one Cu adatom on Cu(100) with substitutional Au at x = 0.25 in the first atomic layer by transition-state theory on r2SCAN+rVV10 (remark: not checked against measurements; the added element's arrangement is assumed; the prefactor is assumed, and may be tenfold off) → single-path rate of place exchange between adatom and surface atom at 25 °C 390 s⁻¹, single-path rate of place exchange between adatom and surface atom at 100 °C 40000 s⁻¹, single-path rate of place exchange between adatom and surface atom at 250 °C 7.6e+06 s⁻¹, single-path rate of place exchange between adatom and surface atom at 400 °C 1.4e+08 s⁻¹
a single Mo adatom on Mo(110) with Co in a quarter of its top layer by transition-state theory on r2SCAN+rVV10 with PBEsol's prefactor (remark: not checked against measurements; the added element's arrangement is assumed; the prefactor is assumed, and may be tenfold off) → single-path rate of place exchange between adatom and surface atom at 25 °C 2.3e-10 s⁻¹, single-path rate of place exchange between adatom and surface atom at 100 °C 6.5e-06 s⁻¹, single-path rate of place exchange between adatom and surface atom at 250 °C 0.75 s⁻¹, single-path rate of place exchange between adatom and surface atom at 400 °C 480 s⁻¹
a single Ir adatom on Ir(111) with Zr in a quarter of its top layer by transition-state theory on RPBE with r2SCAN+rVV10's prefactor (remark: not checked against measurements; functionals disagree on its spin; the added element's arrangement is assumed; the prefactor is assumed, and may be tenfold off) → single-path rate of place exchange between adatom and surface atom at 25 °C 2.3e-06 s⁻¹, single-path rate of place exchange between adatom and surface atom at 100 °C 0.0089 s⁻¹, single-path rate of place exchange between adatom and surface atom at 250 °C 110 s⁻¹, single-path rate of place exchange between adatom and surface atom at 400 °C 20000 s⁻¹
one Co adatom on Co(0001) with substitutional Bi at x = 0.25 in the first atomic layer by transition-state theory on RPBE (remark: not checked against measurements; the adatom is metastable, as it's lower once it enters or rearranges the surface; the added element's arrangement is assumed; the prefactor is assumed, and may be tenfold off) → single-path rate of place exchange between adatom and surface atom at 25 °C 1200 s⁻¹, single-path rate of place exchange between adatom and surface atom at 100 °C 88000 s⁻¹, single-path rate of place exchange between adatom and surface atom at 250 °C 1.2e+07 s⁻¹, single-path rate of place exchange between adatom and surface atom at 400 °C 1.8e+08 s⁻¹
one W adatom on W(110) with substitutional Pd at x = 0.25 in the first atomic layer by transition-state theory on RPBE with r2SCAN+rVV10's prefactor (remark: not checked against measurements; the added element's arrangement is assumed; the prefactor is assumed, and may be tenfold off) → single-path rate of place exchange between adatom and surface atom at 25 °C 0.012 s⁻¹, single-path rate of place exchange between adatom and surface atom at 100 °C 8.6 s⁻¹, single-path rate of place exchange between adatom and surface atom at 250 °C 15000 s⁻¹, single-path rate of place exchange between adatom and surface atom at 400 °C 970000 s⁻¹
Mo monomer on Rh(100) by transition-state theory on r2SCAN+rVV10 (remark: this method missed its lab check on barriers; the program warned about an electronic state; the prefactor is assumed, and may be tenfold off) → single-path rate of place exchange between adatom and surface atom at 25 °C 0.00045 s⁻¹, single-path rate of place exchange between adatom and surface atom at 100 °C 0.71 s⁻¹, single-path rate of place exchange between adatom and surface atom at 250 °C 3100 s⁻¹, single-path rate of place exchange between adatom and surface atom at 400 °C 320000 s⁻¹
single Mo adatom on the Ta(110) surface alloy with 25 at.% Pd in the outermost layer by transition-state theory on r2SCAN+rVV10 (remark: not checked against measurements; the added element's arrangement is assumed; the prefactor is assumed, and may be tenfold off) → single-path rate of place exchange between adatom and surface atom at 25 °C 3.7e-06 s⁻¹, single-path rate of place exchange between adatom and surface atom at 100 °C 0.017 s⁻¹, single-path rate of place exchange between adatom and surface atom at 250 °C 250 s⁻¹, single-path rate of place exchange between adatom and surface atom at 400 °C 51000 s⁻¹
a single Cu adatom on Ru(0001) with Bi in a quarter of its top layer by transition-state theory on r2SCAN+rVV10 with PBEsol's prefactor (remark: not checked against measurements; the slab's magnetism may be an artefact; the clean slab's structure differs between functionals; the added element's arrangement is assumed; the prefactor is assumed, and may be tenfold off) → single-path rate of place exchange between adatom and surface atom at 25 °C 5.8 s⁻¹, single-path rate of place exchange between adatom and surface atom at 100 °C 1400 s⁻¹, single-path rate of place exchange between adatom and surface atom at 250 °C 740000 s⁻¹, single-path rate of place exchange between adatom and surface atom at 400 °C 2.4e+07 s⁻¹